formula & symmetry & case & theory & remark & result & measured \\
\hline
HfMo2Se6 & P-3m1 & - & DFT (PBE) & - & D(E) averaged from about 0.2 eV below to about 0.2 eV above E_F 0.381 states/eV per atom & - \\
V2Al & P4_2/mnm & (001) biaxial strain, ε_∥ = -3.6%, ε_⊥ = 0 & DFT (PBE) & - & avg. NN distance r_NN 2.431 Å; min. Al–1NN distance 2.483 Å; maximum first-shell Al–neighbour separation r_max 2.818 Å & - \\
c-elemental silicon & - & - & DFT (PBE) & - & VRH Poisson's ratio 0.204; empirically estimated Vickers hardness 9.707 GPa; polycrystalline P-wave velocity 8.702 km s⁻¹; polycrystalline transverse sound velocity 5.306 km s⁻¹; Debye characteristic temperature from elastic data 638.3 K & Poisson's ratio 0.22 (polycrystal, polysilicon), microindentation hardness 11.27 GPa, longitudinal speed of sound 9.2 km/s, transverse speed of sound 5845 m/s (diamond, 298 K), Debye temperature 640 K \\
AgIn & P4/mmm & initial symmetry P4/mmm & r2SCAN meta-GGA & - & ΔE_f 0.01 eV per atom & - \\
cubic strontium titanium trioxide & Pm-3m & - & TPSS & doubtful: it includes the strain energy of another functional's geometry & ΔE (vs. R3m phase) -0.19 meV atom⁻¹ & - \\
Ga2AlAs3 & Cm & ordered, space group Cm, 44% unlike pairs & SevenNet-0 (machine-learned potential) & - & ΔE_f -0.40 eV per atom & - \\
SnGe3Si2N8 & Pm & +1.6% uniaxial strain along [010] & DFT (PBEsol) & - & strain energy per atom 3.419 meV atom⁻¹; uniaxial stress (tension positive) 5.652 GPa & - \\
cristobalite-type boron orthophosphate & - & in the BAsO4 lattice & HSE06@PBE & - & calculated E_g 9.05 eV & - \\